When a Mo-for-Nb substitution in As1 Nb1 Sc1 (space group No. 129) (substitution level 1/8) is calculated with hybrid DFT (HSE06), the mean density of states in a window of roughly ±0.4 eV centred on E$_{F}$ is 0.408 states/eV per atom.

We ran v2-sregTM on neutral H in an interstitial position in Bi1 Pd1 Se1 (space group No. 198) (24 atoms per supercell) and found that its mean density of states in a window of roughly ±0.4 eV centred on E$_{F}$ is 0.390 states/eV per atom.

We ran DFT (PBEsol) on the neutral Pd vacancy (8-fold site) in Pd4 Rh1 Sc5 (space group No. 123) (40 atoms per supercell) and found that its mean density of states in a window of roughly ±0.4 eV centred on E$_{F}$ is 0.719 states/eV per atom.

When a Hf-for-Zr substitution (14-fold site) in Bi2 Ti1 Zr6 (space group No. 189) (x_Hf = 5.56%) is calculated with r2SCAN+SOC, the mean density of states in a window of roughly ±0.4 eV centred on E$_{F}$ is 0.746 states/eV per atom.

When ordered Sn$_{0.1}$Ge$_{0.9}$ (space group No. 119) is calculated with r2SCAN-L, the mean density of states in a window of roughly ±0.4 eV centred on E$_{F}$ is 0.039 states/eV per atom.

When a Ta-for-Ti substitution in Ti$_{2}$C (dititanium carbide) (space group No. 141) (substitution level 1/16) is calculated with DFT-LDA, the mean density of states in a window of roughly ±0.4 eV centred on E$_{F}$ is 0.549 states/eV per atom.

We ran hybrid DFT (HSE06) on HfTiSb (space group P4/nmm) and found that its mean density of states in a window of roughly ±0.4 eV centred on E$_{F}$ is 0.461 states/eV per atom.

When a neutral Ba interstitial in Ba3CaAu (space group Pm-3m) (35-atom cell) is calculated with hybrid DFT (HSE06) (remark: doubtful: a label or description may not fit the structure that was computed), the mean density of states in a window of roughly ±0.4 eV centred on E$_{F}$ is 1.044 states/eV per atom.

When a Mo-for-Cu substitution (site 1 of 2) in famatinite-type Cu$_{3}$SbSe$_{4}$ (x_Mo = 16.7%) is calculated with hybrid DFT (HSE06), the mean density of states in a window of roughly ±0.4 eV centred on E$_{F}$ is 0.140 states/eV per atom, the spin polarization near E$_{F}$ is 40.26 %, the net spin magnetisation per cell is 1.018 μB and the largest atomic spin magnetic moment is 0.988 μB.

When a Bi-for-Zr substitution (next to 6 Te) in Se2 Te4 Zr3 (space group No. 164) (substitution level 1/12) is calculated with DFT (r2SCAN), the mean density of states in a window of roughly ±0.4 eV centred on E$_{F}$ is 0.259 states/eV per atom.

We ran optB88-vdW on Cl2 F2 Tc1 (space group No. 65) and found that its mean density of states in a window of roughly ±0.4 eV centred on E$_{F}$ is 0.943 states/eV per atom.

We ran optB88-vdW on the neutral S vacancy in Au1 C2 Hf4 S1 (space group No. 187) (32 atoms per supercell) and found that its mean density of states in a window of roughly ±0.4 eV centred on E$_{F}$ is 0.462 states/eV per atom.

When a Fe-for-Ni substitution (next to 8 Ni and 4 Ti) in Ni13 Ti3 (space group No. 187) (substitution level 1/39) is calculated with DFT (PBEsol), the mean density of states in a window of roughly ±0.4 eV centred on E$_{F}$ is 1.064 states/eV per atom, the spin polarization near E$_{F}$ is -27.27 %, the net spin magnetisation per cell is 8.891 μB and the largest atomic spin magnetic moment is 1.913 μB.

When In1 Lu2 Ni2 (space group No. 127) is calculated with DFT (PBEsol), the mean density of states in a window of roughly ±0.4 eV centred on E$_{F}$ is 0.681 states/eV per atom.

When Cu substituting for Rh in Mg2RhAu (space group Fm-3m) (1 in 8) is calculated with HSEsol, the mean density of states in a window of roughly ±0.4 eV centred on E$_{F}$ is 0.330 states/eV per atom.

When a neutral C interstitial in LaPd2GaGe (space group P4/nmm) (30-atom cell) is calculated with DFT (r2SCAN), the mean density of states in a window of roughly ±0.4 eV centred on E$_{F}$ is 0.563 states/eV per atom.

When Bi1 Sc1 Zr1 (space group No. 139) is calculated with optB88-vdW, the mean density of states in a window of roughly ±0.4 eV centred on E$_{F}$ is 0.967 states/eV per atom.

When Mn2 Si1 W1 (space group No. 225) is calculated with HISS, the mean density of states in a window of roughly ±0.4 eV centred on E$_{F}$ is 0.133 states/eV per atom.

We ran DFT (r2SCAN) on a Zn-for-Al substitution in MnAl (manganese aluminum) (space group No. 221) (substitution level 1/16) and found that its mean density of states in a window of roughly ±0.4 eV centred on E$_{F}$ is 0.505 states/eV per atom, its spin polarization near E$_{F}$ is -36.76 % and its largest atomic spin magnetic moment is 3.424 μB.

We ran hybrid DFT (HSE06) on B4 Ta3 (space group No. 71) and found that its mean density of states in a window of roughly ±0.4 eV centred on E$_{F}$ is 0.231 states/eV per atom.

When Ga3 Y1 (space group No. 12) is calculated with DFT (r2SCAN), the mean density of states in a window of roughly ±0.4 eV centred on E$_{F}$ is 0.305 states/eV per atom.

When the neutral Ti vacancy (site 1 of 2) in Hf1 N6 Ti3 Zr2 (space group No. 10) (24 atoms per supercell) is calculated with DFT (PBEsol), the mean density of states in a window of roughly ±0.4 eV centred on E$_{F}$ is 0.336 states/eV per atom.

We ran mBEEF on a neutral W vacancy (site 2 of 2) in NbW2SnS8 (space group P3m1) (36-atom cell) and found that its mean density of states in a window of roughly ±0.4 eV centred on E$_{F}$ is 0.247 states/eV per atom.

When an As-for-Bi substitution in Bi2 La7 N2 Sb1 (space group No. 139) (substitution level 1/4) is calculated with DFT (PBEsol), the mean density of states in a window of roughly ±0.4 eV centred on E$_{F}$ is 0.748 states/eV per atom.